Computed values

CsAgHfTe3 (P21/m), Cs vacancy by r²SCAN+rVV10 with HSE06 band edges → acceptor level (0/1-) above E$_{v}$ 0.03 eV, acceptor level (0/1-) below E$_{c}$ 0.74 eV
Th$_{2}$S$_{5}$ (Pbcn), H in an interstitial position (H$_{\mathrm{i}}$) by r²SCAN with HSE06 band edges → transition level (1+/1-) above E$_{v}$ 1.90 eV, transition level (1+/1-) below E$_{c}$ 0.84 eV
ordered Sr$_{0.25}$Ca$_{0.75}$O (Pm-3m), vacant O site (Va$_{\mathrm{O}}$), 3d site at (0.5, 0, 0) by DD-RSH-CAM (remark: further charges may be stable) → double donor level (2+/1+) above E$_{v}$ 3.15 eV, double donor level (2+/1+) below E$_{c}$ 3.61 eV, donor level (1+/0) above E$_{v}$ 4.87 eV, donor level (1+/0) below E$_{c}$ 1.90 eV
Sr3SbBO3 (P63/mmc), O on Sb's site by HSE → donor level (1+/0) above E$_{v}$ 1.52 eV, donor level (1+/0) below E$_{c}$ 1.41 eV, acceptor level (0/1-) above E$_{v}$ 2.27 eV, acceptor level (0/1-) below E$_{c}$ 0.65 eV
Ca2Bi2Se5 (P-3m1), Ca vacancy by HSE → acceptor level (0/1-) above E$_{v}$ 0.01 eV, acceptor level (0/1-) below E$_{c}$ 1.43 eV, double acceptor level (1-/2-) above E$_{v}$ 0.05 eV, double acceptor level (1-/2-) below E$_{c}$ 1.39 eV
Zn3Mo2O9 (P21/m), Mo on Zn's site, site 2e at 0.35 0.25 0.2 by HSE (remark: further charges may be stable) → donor level (1+/0) above E$_{v}$ 4.04 eV, donor level (1+/0) below E$_{c}$ 0.45 eV
La$_{2}$ScAlO$_{6}$ (P2$_{1}$/c), Eu dopant on a La site (Eu$_{\mathrm{La}}$) by HSE → acceptor level (0/1-) above E$_{v}$ 3.19 eV, acceptor level (0/1-) below E$_{c}$ 2.72 eV
Ba$_{2}$YGaTe$_{5}$ (Cmc2$_{1}$), vacant Ga site (Va$_{\mathrm{Ga}}$) by r²SCAN+rVV10 with HSE06 band edges (remark: further charges may be stable) → transition level (1+/1-) above E$_{v}$ 0.62 eV, transition level (1+/1-) below E$_{c}$ 0.46 eV, transition level (1-/3-) above E$_{v}$ 1.01 eV, transition level (1-/3-) below E$_{c}$ 0.07 eV